DFT results

r2SCAN predicts that BaHf2O5 in Cmmm has a ρ of 8.46 g/cc, a decomposition energy ΔE_d (compound minus competing phases) of 100 meV/atom and an atomization energy per atom of 7.23 eV/atom.
an independent-particle absorption spectrum (r2SCAN, shifted to HSE06's gap) predicts that Ba3CuZnSb3 in No. 174 has an ion-clamped dielectric constant within the independent-particle approximation (IPA) of 10.36, a spread in the absorption edge across light polarizations of 0.36 eV, a birefringence at 1550 nm of 0.371, a refractive index at 1550 nm of 3.36 and a computed absorption onset offset E_onset − E_g of 0.87 eV.
r2SCAN gives Sr2LaNbO6 in R3 a heat of formation of -3.28 eV/atom.
r2SCAN predicts that Sr2YPaO6 in Fm-3m has a magnetic moment of 0.00 μB per atom.
r2SCAN+rVV10 predicts that K11Na10Cl21 in No. 12 has a magnetic moment of 0.00 μB per atom.
r2SCAN gives Ti2CoAl3 in No. 123 a max. atomic moment of 0.71 Bohr magnetons, a net magnetization of 0.00 T, a Fermi-level spin polarization magnitude of 0.0 % and an energetic preference for ferromagnetism over the lowest-lying alternative ordering of -6 meV per magnetic atom.
r2SCAN predicts that HoGaO3 in No. 185 has a high-frequency dielectric constant ε_∞ of 3.91, a frequency of the lowest Γ-point optical mode of 79 cm⁻¹, a highest Γ-point phonon frequency including LO–TO splitting of 725 cm⁻¹ and an average frequency of the IR-active modes of 305 cm⁻¹.
PBE predicts that CsMg4Bi3 in No. 123 (element: Bi) has a V_zz(Bi) of 4.51 10²¹ V/m², a η_Q(Bi) of 0.00, a ²⁰⁹Bi quadrupole coupling constant of 46.00 MHz and a ν_NQR of the highest-frequency ²⁰⁹Bi line of 7.70 MHz.
r2SCAN+rVV10 gives TlSe-type TlInTe2 a ρ of 7.27 g/cc, a decomposition energy ΔE_d (compound minus competing phases) of -82 meV/atom and an atomization energy per atom of 2.98 eV/atom.
phonons alone in r2SCAN, at 300 K predicts that WC-type OsB has an electron λ_mfp(300 K) of 13.8 nm.
r2SCAN+rVV10 predicts that Be(BF4)F in No. 24 has a V/N of 12.9 Å^3/atom.
r2SCAN+rVV10 gives RbInI2 in No. 123 a computed Kane energy E_P of the lowest direct interband transition of 1.60 eV and a computed absorption onset offset E_onset − E_g of 0.73 eV.
HSE06 gives Cs2CdO2 in No. 139 a computed band-gap energy of 3.07 eV.
r2SCAN predicts that Li3Pd2H in No. 164 has a heat of formation of -0.42 eV/atom.
r2SCAN+rVV10 predicts that ScFe2P in No. 225 has a V/N of 11.5 Å^3/atom.
PBEsol predicts that SrPtP in No. 194 has a ρ_ph(300 K) along the most conductive axis of 23.98 μΩ-cm, a ratio of the largest to the smallest principal resistivity of 17.15 and a resistivity of a square wire of width 8 nm at 300 K of 32.2 μΩ-cm.
HSE06 predicts that Ag2GaSe2I in No. 9 has a computed band-gap energy of 1.65 eV.
r2SCAN predicts that KCuSi2 in No. 40 has a V/N of 25.6 Å^3/atom.
r2SCAN gives KNa4Au in No. 123 a ρ of 2.63 g/cc, a decomposition energy ΔE_d (compound minus competing phases) of 69 meV/atom, an atomization energy per atom of 1.50 eV/atom and an electronic density of states at the Fermi level N(E_F) of 0.43 per eV per atom.
r2SCAN+rVV10 predicts that HgPt2Te4 in No. 227 has a V/N of 27.9 Å^3/atom.
r2SCAN gives ThNiH3 in Pm-3m a magnetic moment of 0.00 μB per atom.
r2SCAN predicts that KTaO2(OH)2 in No. 40 has a magnetic moment of 0.00 μB per atom.
PBEsol, from the optical spectrum predicts that Mg2RuRh in No. 225 (wavelength: 633, thickness: 10) has a plasma frequency of the conduction electrons of 6.65 eV.
HSE06 with spin-orbit coupling predicts that HgZnSiTe4 in I-4 has a computed band-gap energy of 1.30 eV.
PBEsol predicts that Na3H(OH)2 in No. 44 has a maximum longitudinal piezoelectric constant e_33 of 1.01 C/m², a hydrostatic charge constant (d_h) of 16.2 pC/N, a maximum electromechanical coupling coefficient k_t² of 19.4 %, a minimum principal piezoelectric strain coefficient for a field along the polar axis of -6.4 pC/N and a highest piezoelectric coupling k² for thickness-shear vibration of 73.8 %.
r2SCAN gives CaSn2O5 in No. 63 a ρ of 5.21 g/cc, a decomposition energy ΔE_d (compound minus competing phases) of 98 meV/atom and an atomization energy per atom of 5.02 eV/atom.
r2SCAN predicts that Mg2Mo3O8 in No. 186 has a ρ of 5.42 g/cc, a decomposition energy ΔE_d (compound minus competing phases) of -57 meV/atom and an atomization energy per atom of 5.74 eV/atom.
r2SCAN with independent particles and HSE06's gap predicts that tetragonal Sr2ZnMoO6 has an ion-clamped dielectric constant within the independent-particle approximation (IPA) of 4.89, an Abbe number of 16.6, a spread in the absorption edge across light polarizations of 0.02 eV and an absorption coefficient at 589 nm of 0.00 per μm.
r2SCAN predicts that VOs in Pm-3m has a magnetic moment of 0.37 μB per atom.
r2SCAN predicts that Cs3AgAuI5 in No. 9 has a magnetic moment of 0.00 μB per atom.
r2SCAN gives LiBeSb in No. 186 an average electron effective mass of 0.36 m₀.
r2SCAN gives IrSbS in Pca21 a computed smallest direct band-gap energy E_g,dir of 1.84 eV.